Crystal  Symmetry  Functional  Average hole effective mass [m_e]  lab value
lead sulphide (PbS)  C2/m  r2SCAN, averaged at 300 K  0.41  PbS (Fm-3m): hole mass = 0.1 m_e